Calculated properties

Br adsorbed on clean InP(110), coverage 8.2 nm⁻², 1.47 nm² surface cell | r²SCAN+rVV10 (remark: a rebuilt layer, which a real surface needn't reach; from a provisional projection) | pre-modification mean ICOHP of the back bonds to P that survive, at surface In that becomes bonded to 1 added Br: -4.33 eV | back-bond strength as mean ICOHP after modification, intact In–P bonds of surface In bonded to 1 added Br: -3.49 eV